Calculated properties

According to MACE-MPA-0 (machine-learned potential), BaSrSnS$_4$ in Ama2 has a transverse acoustic velocity v$_T$ in polycrystalline form of 2.020 km/s and a θ$_D$^el of 216.4 K. At the optPBE-vdW level, carbon subsulfide in Cmce (at a pressure of 1 GPa) shows a V/N of 20 Å^3/atom.